Calculated properties

a free-standing Hf0.5Zr0.5O2 slab (parent phase: polar orthorhombic Pca21, orientation: (001), cation layers: 8) (polar axis along c, alternating Hf/Zr layers, substitution of 2 F for one O, 2 per face per 26 Å² cell, face polarity labels taken from the as-cut slab) was studied in HSE06 on r2SCAN+rVV10 geometries (remark: not checked against measurements; the film left that phase as it relaxed, and what it became depends on the search; the k-mesh can miss a band edge), where its ionization potential (IP) on the positive-polarization side equals 8.57 eV, its ionization potential (IP) of the negative polar face equals 8.58 eV, its electron affinity (EA) on the face with positive polarisation charge equals 3.12 eV, its P− surface electron affinity equals 3.13 eV and its calculated E_gap (counting any surface states) equals 5.45 eV.